Simulation summary

formula & system & method & remark & minimum interatomic distance between H of the adsorbed molecule and F of the substrate surface [Å] & net charge of the adsorbed molecule by Bader charge analysis [e] \\
\hline
amorphous SiO2 with 4.1 F per nm² & aniline adsorbed, 1.45 nm² cell & r2SCAN+rVV10 & one patch of a glass that a learned potential made; the slab has a lower form & 2.26 & 0.04 \\